When orthorhombic MnGeO2 in Cmc21 (ε_biax = -1% in the (010) plane) is calculated with PBEsol+DMFT, the largest lasting magnetic moment of any d shell in the paramagnetic regime is 4.764 μB and the largest instantaneous d-shell moment m_inst is 4.789 μB.